When a surface Ga atom (bonded to 4 O, and to C of the adsorbate; 1.6 Å below the adsorbate-free surface's top heavy atom) beside intact adsorbed (3-dimethylaminopropyl)dimethylindium on bare amorphous InGaZnO4 (coverage 0.86 per nm²) is calculated with PBEsol ΔSCF on r2SCAN+rVV10 geometries (remark: its lab check passed, but had no case like this; one small patch, and a learned potential made the glass; partly dissociated, with a bond stretched by over 18%; its calibration, in a metal, may not carry over; at best metastable, as a reacted form is lower), the Ga 2p3/2 XPS peak position on a binding-energy scale zeroed at the adsorbate-free surface's vacuum level and calibrated with one measured line is 1122.31 eV.